We ran rev-vdW-DF2 on the band of the bend of OH bonded to Hf (one mode per cell) at the reacting site before the step O-H* + SiMe3(NMe2) → O-SiMe3* + HNMe2 on hydroxylated (1̄11)-oriented monoclinic HfO₂ surface with 2.3 × 10¹⁴ terminal and 2.3 × 10¹⁴ bridging OH per cm² (cell covering 1.3 square nanometres) (remark: not checked against measurements) and found that its infrared intensity (per cell, field normal to the surface) is 23 km/mol. When N on O's site in amorphous InGaZnO4 of low density (5.53 g/cm³) (at an O site originally bonded to Ga at 1.81 Å, Ga at 1.90 Å, In at 2.14 Å, Fermi level at the conduction band minimum, against ½N2 and ½O2) is calculated with HISS (remark: a learned potential made the glass; not checked against measurements, and a related check on crystals missed; a single hole may be bound too weakly; one site in one model), the formation energy (charge 0) is 4.71 eV. We ran PBE0-D3(BJ)//ωB97X-D3(BJ) on the gas-phase dissociation SiOCl2 → SiOCl + Cl (remark: not checked against measurements) and found that its bond dissociation energy at 0 K is 4.25 eV. When Ti-site co-substituted SrTiO₃ perovskite (1 Zn + 2 Nb, 8-f.u. cell) (stress-free P1 cell, most stable ordering found, pseudocubic frame with a ≤ b ≤ c) is calculated with r2SCAN+rVV10 (remark: not checked against measurements; functionals give different space groups), the lattice constant a is 3.915 Å, the lattice constant b is 3.915 Å, the lattice constant c is 3.972 Å, the volume per formula unit is 60.89 Å³ and the mean bond angle at the anions that join octahedra is 170.1 degrees.